Calculated properties

When SiSn (Pnnm) is calculated with r²SCAN, the formation energy is 0.1 eV per atom.